Computed values

| Formula | Space group | Case | Functional | Remark | Highest zone-center phonon [cm-1] |
|---|---|---|---|---|---|
| Na₂PdO₃ | C2/m, No. 12 | - | r²SCAN | without LO-TO splitting | 554 |
| In₈SnPb | C2/m, No. 12 | (010)-plane biaxial strain: -1.6% | r²SCAN | without LO-TO splitting | 114 |
| Ga₂BiSbO₈ | Cmmm, No. 65 | - | SevenNet-0 (machine-learned potential) | without LO-TO splitting | 682 |
| HgZnSeS | Cc, No. 9 | uniaxially strained by +1.2% along [010] | HSE | without LO-TO splitting | 296 |